Task: estimate the DFT-LDA result for a 2D sheet of GeSe (isotropic in-plane strain of -0.5%) (remark: doubtful).
Answer: VBM depth below vacuum 5.79 eV

Q: What does DFT (PBEsol) give for rhombohedral Li2ScTiRh4 (space group R-3m, rhombohedral)?
A: The DOS near E_F (about ±0.2 eV) is 0.463 states/eV per atom.

Q: What does DFT-LDA give for triclinic SbAsNb2O8 (space group P1, triclinic)?
A: The electron effective mass m* is 2.00 mₑ.

Q: What does SevenNet-l3i5 (machine-learned potential) give for orthorhombic CsLaZr2O6 (space group Amm2, orthorhombic) (remark: without LO-TO splitting)?
A: The maximum zone-center phonon frequency (no LO-TO splitting) is 689 1/cm.

Q: What does MACE-MPA-0 (machine-learned potential) give for rhombohedral NiFe (space group R-3m, rhombohedral) (+0.8% biaxial strain parallel to (0001))?
A: The E_strain is 1.453 meV atom⁻¹ and the ⟨σ_∥⟩ (tension positive) is 2.511 GPa.

Q: What does PET-OMAD-S+D3(BJ) (machine-learned potential) give for monoclinic Zn3Bi2S2Cl8 (space group C2/m, monoclinic) (remark: without LO-TO splitting)?
A: The maximum zone-center phonon frequency (no LO-TO splitting) is 406 1/cm.

Task: estimate the DFT (PBEsol) result for cubic Ru2Ni (space group Fm-3m, cubic) (in the unit cell of Fe2Ni).
Answer: DOS near E_F (about ±0.2 eV) 1.456 states/eV per atom, Fermi-surface average of v_F 3.853 10⁵ m/s, maximum site-projected spin moment 0.000 μB, Drude ħω_p (rms average over x, y and z) 7.644 eV and directionally averaged resistivity–mean free path product 4.125 10⁻¹⁶ Ω m²

Q: What does DFT (PBE) give for rhombohedral ScInGaAlS6 (space group R3, rhombohedral) (-1% biaxial strain parallel to (11-20))?
A: The E_strain is 1.749 meV atom⁻¹ and the ⟨σ_∥⟩ (tension positive) is -1.312 GPa.

Q: What does PET-OMat-S (machine-learned potential) give for Sb2Se8I (space group I422)?
A: The average volume per atom is 30.2 A^3/atom.

Task: estimate the DFT (PBE) result for ScMg2Se3F (space group P-6m2) (+3% biaxial strain in the (0001) plane, other dimensions held).
Answer: calculated minimum direct energy gap 1.536 eV

Task: estimate the DFT (PBE) result for tetragonal RbH2PO4.
Answer: D_calc 2.754 g/cm³, average nearest-neighbor distance 1.483 angstrom, lattice constant a 7.717 angstrom, c lattice constant 7.388 angstrom and closest interatomic contact involving rubidium 3.047 angstrom
Experiment gives it a density of 2.858 g/cm³ (298 K) and a = 7.622, c = 7.315 Å (tetragonal (paraelectric, phase III), 298 K).

Task: estimate the DFT (PBEsol) result for w-BN (-1% biaxial strain parallel to (11-20)).
Answer: E_strain 4.097 meV atom⁻¹ and ⟨σ_∥⟩ (tension positive) -10.82 GPa